[rev-vdW-DF2] CH3CHCH2 adsorbed on Al/Co-terminated CoAl(110) (remark: this method missed its lab check on binding energies): harmonic-oscillator adsorption free energy at 10 Pa, 200 °C = -0.07 eV, harmonic-oscillator adsorption free energy at 10 Pa, 300 °C = 0.20 eV, harmonic-oscillator adsorption free energy at 10 Pa, 400 °C = 0.48 eV
[HSE06-D3//r2SCAN+rVV10] Ta(NtBu)(NEt2)3 adsorbed on bare monoclinic ZrO2(-111), coverage 0.56 per nm², intact (remark: not checked against measurements; at best metastable, as a reacted form is lower in r2SCAN+rVV10): binding energy to the surface (negative if bound) = -3.29 eV
[BEEF-vdW on rescaled rev-vdW-DF2 geometries] Al(111) slab with a single Mo-for-Al substitution at 2.4 Å depth (remark: the same calculation in rev-vdW-DF2 missed its lab check on pure metals): formation energy of substitutional Mo on the Al site (referenced to the elemental solids) = -0.58 eV, segregation energy relative to the equivalent site 4.7 Å below the surface (negative if this site is favored) = 0.38 eV
[PBE0-D3(BJ)] gas-phase reaction BMe3(NHMe2) → BMe3 + HNMe2: initial-state B-N bond length for the ligand that is lost = 1.688 Å, total Wiberg-Mayer bond order to the leaving ligand = 0.66, relaxed force constant of the bond that breaks = 136 N/m, Bader charge of the leaving ligand in the reactant = 0.08 e, unrelaxed electronic dissociation energy = 177 kJ/mol
[ωB97M-V/SMD//B3LYP-D4] the aqueous cleavage of the Ge-Si bond of GeH(GeH3)2-SiH3 (a cluster model of SiGe) by HF2⁻, 3 further explicit waters, etchant at 1 mol/L, direct path with no adduct (remark: this method missed its lab check; ωB97M-V's barriers for Ge and SiGe are far above those from measured etch rates): largest free energy barrier at 25 °C measured from the reactants or any preceding minimum = 178.0 kJ/mol, common logarithm of the transition-state theory (TST) rate per bond per second in 1 molar etchant at 25 °C = -18.4, log k_2 (Eyring, per bond, k_2 in M⁻¹ s⁻¹, 25 °C, infinite dilution) = -18.4
[r2SCAN] cassiterite (tin dioxide), oxygen monovacancy (V_O), neutral (remark: a lower structure may have been missed; this charge state may not be the stable one): distance from the vacancy site to its 3 nearest Sn neighbors = 2.02 Å, separation between the vacancy site and its nearest O neighbour = 2.63 Å
[PBE0-D3(BJ)/SMD//B3LYP-D4 with no outer waters] aqueous conversion of [CrO(O2)2(OH)]⁻ (roughly pentagonal pyramidal, singlet, ligand bound by 4 O) to [CrO2(HO2)(O2)]⁻ (trigonal bipyramidal, singlet, ligand bound by 3 O, protonated at O), balanced by liquid water; ligand, in any protonation state: peroxide (remark: not checked against measurements): standard-state Gibbs free energy change (25 °C) = -0.7 kJ/mol
[r2SCAN+rVV10] hydrogen-free a-SiOC containing 9 at.% carbon (Si42C10O64 cell), reaction Si-O + NH3 → Si-NH2 + H-O of one molecule with one Si-O bond, at one 1.61 Å bond picked as typical, with the attacked Si bonded to 4 O, and the leaving O to 2 Si at an angle of 122° to the bond (remark: this method missed its lab check on reaction energies; the glass is a bond-switching model; other bonds change too): energy of reaction from the separated gas molecule and glass, negative when energetically favored = 0.93 eV
[harmonic transition-state theory on RPBE//rev-vdW-DF2] bond scission in C2H5* yielding C2H4* + H* on Al-terminated RuAl(100) after adsorption of an additional 9.3 Al atoms nm⁻², 1.07 nm² cell: log₁₀ of the forward rate constant k_f (s⁻¹) at 200 °C = -4.0, log₁₀ of the forward rate constant k_f (s⁻¹) at 300 °C = -1.2, log₁₀ of the forward rate constant k_f (s⁻¹) at 400 °C = 0.8, log10(k_rev/s⁻¹) at 300 °C, per site at unit coverages = 4.6
[ωB97X-D3(BJ)] gas-phase reaction Si(CH3)3(N(CH3)2) + SiH3OH → Si(CH3)3(OSiH3) + HN(CH3)2, second reactant: a molecular model of a lone silanol, in its smallest model; surface modeled: silica: entropy of activation at 298 K and 1 bar (singlet pathway, from separated reactants) = -183.1 J/(mol K), vibrational zero-point component of Δ‡H on the singlet PES referenced to the separated reactants = 10.2 kJ/mol
[LDA on r2SCAN+rVV10 geometries] short-circuited SrRuO3/PbTiO3/SrRuO3 (001) capacitor with a tetragonal P4mm film and RuO2-terminated electrodes, 21 cation planes thick, ending in PbO, cubic perovskite SrRuO3 strained to fit the film, abrupt single-domain model (remark: not checked against measurements; carriers spilled into the film in r2SCAN+rVV10, so barriers and fields reflect a pinned band edge, not the interface): electric field across the film thickness (negative when opposing the polarisation) = -2.9 MV/cm
[LAK on r2SCAN geometries] In-Ga-O in the amorphous phase (In:Ga at. ratio 1:1), O atom (bonded to 4 In; 2.92 Å from the defect) at an O vacancy (charge +2; the missing O was bonded to 1 In and 2 Ga; nearest metals Ga at 1.8 Å, In at 2.3 Å, Ga at 2.7 Å, Ga at 2.8 Å and In at 3.2 Å) (remark: such values missed their lab check; a learned potential made the glass; includes a lasting rearrangement of the glass): ¹⁷O quadrupolar coupling constant C_Q = 1.81 MHz
[rev-vdW-DF2] RhCl(CO)2* + O* → RhCl(CO)* + CO2* on Rh(211) (remark: the saddle is only one stage's, and another may be higher; DFT didn't follow the whole path): length of the breaking Rh-C bond in the transition state = 1.98 Å, C-O bond length in the transition state (forming bond) = 1.74 Å, ν_imag of the transition state (magnitude, slab frozen) = 464 cm⁻¹, Bader charge on the adsorbate in the transition state (net) = -1.05 e, ZPVE correction to the forward barrier height = -0.01 eV
[r2SCAN with half a core hole] In-Zn-O in the amorphous phase (In:Zn at. ratio 1:1), O atom (of a hydroxyl; neighbours Zn at 2.06 Å (which has 4 O), In at 2.28 Å (6 O), In at 2.29 Å (6 O); H at 0.972 Å; 0.97 Å from the defect) at interstitial H (charge +1; as a hydroxyl; nearest metals Zn at 2.5 Å, In at 2.6 Å, In at 2.6 Å, Zn at 2.6 Å and Zn at 2.9 Å), 1 eV broadening, energy scale calibrated to ZnO's measured peak (remark: not checked against measurements; a learned potential made the glass; includes a lasting rearrangement of the glass): maximum cross-section σ_max of the 1st of 2 O K-edge absorption peaks = 1.07 Mb, O K-edge XAS peak cross-section (peak 2 of 2) = 1.30 Mb
[r2SCAN+rVV10] Pca2_1 Hf0.5Zr0.5O2:(Gd,Sc) with 6.25% Gd and 6.25% Sc on the cation sublattice and 3.12% charge-compensating V_O on the O sublattice, stress-free, one quasi-random Hf14Zr14Gd2Sc2O62 cell, single domain, axis 1 the long one and 3 along the polarization as counted from fluorite (remark: not checked against measurements; the polar phase is strongly distorted): elastic tensor component C44 = 67 GPa, elastic tensor component C55 = 56 GPa, elastic tensor component C66 = 89 GPa
[optB88-vdW//r2SCAN+rVV10] clean Cu(111) surface, reaction SiH4 → SiH3* + H*, 0.88 nm² cell (remark: not checked against measurements): final-state energy with products adsorbed, relative to reactants at infinite separation = -0.57 eV